Ga₃P₂As (Imm2) was studied in PET-MAD-S 1.6 (machine-learned potential), where its bulk modulus equals 72 GPa.
Within SevenNet-0 (machine-learned potential), Y₂AsTe₂S (P3̄m1) (remark: doubtful: it relaxed to a cell whose proportions differ from the given one's by over 8%) is found to have a bulk modulus of 75 GPa.
Within PET-OMat-S (machine-learned potential), GaSc4N5 (R-3m) is found to have a bulk modulus of 198 GPa.
Al₅Sb₄Bi (R3m) was studied in PET-OMat-S+D3(BJ) (machine-learned potential), where its bulk modulus equals 52 GPa.